Task: estimate the r2SCAN result for Mg$_{23}$Ce$_{6}$Si (space group Fm$\bar{3}$m).
Answer: reflectance at a wavelength of 450 nm 63 %, reflectance at a wavelength of 550 nm 58 %, reflectance at a wavelength of 633 nm 60 % and reflectance at a wavelength of 650 nm 61 %

Q: What does r2SCAN give for CaY2Zn2 (space group P4/mbm)?
A: The reflectance at a wavelength of 450 nm is 51 %, the reflectance at a wavelength of 550 nm is 55 %, the reflectance at a wavelength of 633 nm is 60 % and the reflectance at a wavelength of 650 nm is 62 %.

Q: What does r2SCAN give for AlNi$_{4}$Hf (space group F$\bar{4}$3m)?
A: The reflectance at a wavelength of 450 nm is 53 %, the reflectance at a wavelength of 550 nm is 53 %, the reflectance at a wavelength of 633 nm is 54 % and the reflectance at a wavelength of 650 nm is 55 %.

Task: estimate the r2SCAN result for AlZr$_{4}$Ge (space group I422).
Answer: reflectance at a wavelength of 450 nm 50 %, reflectance at a wavelength of 550 nm 49 %, reflectance at a wavelength of 633 nm 51 % and reflectance at a wavelength of 650 nm 51 %

Q: What does r2SCAN give for Al$_{9}$Zn$_{2}$La$_{3}$ (space group Immm)?
A: The reflectance at a wavelength of 450 nm is 63 %, the reflectance at a wavelength of 550 nm is 62 %, the reflectance at a wavelength of 633 nm is 62 % and the reflectance at a wavelength of 650 nm is 62 %.

Q: What does r2SCAN give for Pt$_{2}$Pd$_{6}$Mg (space group P4$_{2}$/mnm)?
A: The reflectance at a wavelength of 450 nm is 63 %, the reflectance at a wavelength of 550 nm is 68 %, the reflectance at a wavelength of 633 nm is 71 % and the reflectance at a wavelength of 650 nm is 72 %.

Task: estimate the r2SCAN result for V2Ni9Ag (space group P4/mmm).
Answer: reflectance at a wavelength of 450 nm 70 %, reflectance at a wavelength of 550 nm 72 %, reflectance at a wavelength of 633 nm 70 % and reflectance at a wavelength of 650 nm 70 %

Task: estimate the r2SCAN result for Pt$_{3}$LaSi (space group P4mm).
Answer: reflectance at a wavelength of 450 nm 48 %, reflectance at a wavelength of 550 nm 51 %, reflectance at a wavelength of 633 nm 57 % and reflectance at a wavelength of 650 nm 60 %

Q: What does r2SCAN give for In$_{5}$ZnCa$_{2}$ (space group I4/mmm)?
A: The reflectance at a wavelength of 450 nm is 82 %, the reflectance at a wavelength of 550 nm is 84 %, the reflectance at a wavelength of 633 nm is 84 % and the reflectance at a wavelength of 650 nm is 84 %.

Task: estimate the r2SCAN result for HfZr3 (space group Imm2).
Answer: reflectance at a wavelength of 450 nm 60 %, reflectance at a wavelength of 550 nm 64 %, reflectance at a wavelength of 633 nm 62 % and reflectance at a wavelength of 650 nm 61 %

Q: What does r2SCAN give for La$_{2}$CSe (space group R$\bar{3}$m)?
A: The reflectance at a wavelength of 450 nm is 28 %, the reflectance at a wavelength of 550 nm is 24 %, the reflectance at a wavelength of 633 nm is 28 % and the reflectance at a wavelength of 650 nm is 29 %.

Q: What does r2SCAN give for Zn$_{8}$Cu$_{2}$Pt (space group Imm2)?
A: The reflectance at a wavelength of 450 nm is 63 %, the reflectance at a wavelength of 550 nm is 63 %, the reflectance at a wavelength of 633 nm is 63 % and the reflectance at a wavelength of 650 nm is 64 %.